Computed values

When H4NBr phase IV is calculated with DFT-PBEsol, the arithmetic mean of the Voigt and Reuss shear moduli is 12.82 GPa, the polycrystalline Young's modulus (Hill) is 32.59 GPa, the elastic stiffness constant C11 is 42.12 GPa, the elastic stiffness constant C12 is 14.49 GPa and the elastic stiffness constant C44 is 12.20 GPa. When SiGe7 (space group P-43m) is calculated with DFT-PBE (remark: doubtful: the k-mesh, or the interpolation on it, may be too coarse), the bulk elastic modulus is 55 GPa.